First-principles data

- pseudomorphic Ru film on Rh(110): r2SCAN+rVV10 (remark: this method missed its lab check on wetting; the slab's magnetism may be an artefact) wetting energy per atom for monolayer 1 (relative to unstrained bulk metal, negative if wetting is favorable) 0.43 eV, energy per atom to add ML 2, referenced to strain-free bulk metal 0.06 eV, energy per atom to add ML 3, referenced to strain-free bulk metal 0.10 eV, change in surface energy on adding the first monolayer, relative to the bulk metal 0.67 J m-2, binding energy per atom of the first monolayer relative to free atoms (positive = bound) 6.24 eV, overlayer-to-subsurface energy difference per atom, E_sub − E_surf, for the first ML capped by one substrate layer -0.32 eV
- isolated system of one neutral rhodium atom and one neutral hafnium atom, lowest electronic state found, classical scattering, repulsive part of the potential, vs. center-of-mass energy: scalar-relativistic LDA (remark: not checked against measurements) σ_m at 100 eV 4.60 Å², σ_m at 300 eV 3.16 Å², σ_m at 1000 eV 1.90 Å², σ_m at 3000 eV 1.08 Å²
- alpha-TeO2 in P41212, W on Te's site: HSE (remark: a further charge may be stable) upper limit of the stable charge-state range 2 e, lowest value of q among the stable charge states 0.00 e
- F_O defect in a-In-Ga-Zn-O with a cation ratio of In:Ga:Zn = 5:1:3, Fermi energy at the conduction band edge, ½F2 and ½O2 reference states, O site formerly bound to Ga (1.79 Å), Zn (1.88 Å), In (2.10 Å): DD-PBE0 (remark: a learned potential made the glass; not checked against measurements; one site in one model) defect formation energy E^f[X^q] for q = +1 -0.99 eV
- IrAl in Pm-3m, No. 221, O at a vacancy trap on the Ir sublattice, O neighboring 4 Al and 1 Ir, vacancy creation included, reference states: O2(g) for added O, elemental iridium for removed Ir: RPBE on rescaled r2SCAN geometries (remark: not checked against measurements; the real crystal is probably full of vacancies, unlike this ideal one) energy of solution ΔE_sol (ZPE not included) -0.70 eV, dissolution energy with r2SCAN zero-point correction -0.68 eV
- amorphous HfO2 with 6.7 OH per nm², reaction O-H* + HfCp2Me2 → O-Hf(C5H5)2Me* + CH4 (HfCp2Me2 = bis(cyclopentadienyl)dimethylhafnium) at a full inhibitor layer of acetylacetone (enol) (bound by Hacac + OH* → C5H7O2* + H2O; 3.3 per nm²), 1.19 nm² cell: optB88-vdW//r2SCAN+rVV10 (remark: not checked against measurements; a spectator ligand has slipped on or left its metal; a surface atom is drawn up, over an unknown barrier; one patch of a glass that a learned potential made) energy of the adsorbed products relative to the separated reactants -0.39 eV
- W on Mo's site beside a vacancy of Te in free-standing monolayer 2H-MoTe2: HSE (remark: such values missed their lab check) (0/-) acceptor level above the valence band 1.10 eV, (0/-) acceptor level below the conduction band 0.47 eV, (0/-1) charge transition level relative to the vacuum level -4.12 eV
- calcium disilicide in R-3m, No. 166, Si self-interstitial: RPBE + defect scattering theory (remark: not checked against measurements; another form may be the real one) orientationally averaged specific residual resistivity (dilute limit) 19.1 μΩ cm per at.%
- CaPtIn2 in Cmcm, No. 63, r2SCAN cell and atomic positions, with b > c > a: r2SCAN with spin–orbit coupling Sharvin conductance per unit area through the (001) plane 0.496 ×10¹⁵ S/m², Sharvin conductance per unit area through the (100) plane 0.484 ×10¹⁵ S/m², Sharvin conductance per unit area through the (010) plane 0.338 ×10¹⁵ S/m², Sharvin conductance per unit area through the (110) plane 0.464 ×10¹⁵ S/m², Sharvin conductance per unit area through the (101) plane 0.483 ×10¹⁵ S/m², Sharvin conductance per unit area through the (011) plane 0.466 ×10¹⁵ S/m²
- a-SiO2 carrying 1.4 free OH nm⁻², ligand transfer O* + NbCl5 → O-NbCl4* + Cl*, which hands Cl to a top Si atom (originally bonded to 4 O), lateral cell area of 1.45 nm²: r2SCAN+rVV10 (remark: not checked against measurements; a higher saddle may lie on the way; a lower path may exist; one patch of a glass that a learned potential made; the site is in a strained three-membered ring; the surface is metastable, as it has a lower form) E_a from the adsorbed state 0.89 eV, ΔE_TS (relative to the separated reactants) -0.09 eV, energy barrier for the back reaction 1.65 eV, overall energy barrier (largest energy rise from any state to any later state) 0.89 eV
- interstitial of N within the atomic layer of free-standing single-layer WSi2N4: dielectric-dependent range-separated hybrid r2SCAN (remark: the same atoms are lower as another defect; such values missed their lab check) (+/0) donor level above the valence band 0.40 eV, (+/0) donor level below the conduction band 2.86 eV, (+1/0) charge transition level relative to the vacuum level -5.39 eV, (0/-) acceptor level above the valence band 1.41 eV, (0/-) acceptor level below the conduction band 1.85 eV, (0/-1) charge transition level relative to the vacuum level -4.38 eV
- electron-impact fragmentation of SiFBr2 gas into the cation SiFBr⁺ and the atomic anion Br⁻: PBE0-D3(BJ)//ωB97X-D3(BJ) (remark: not checked against measurements) thermochemical onset at 0 K 8.72 eV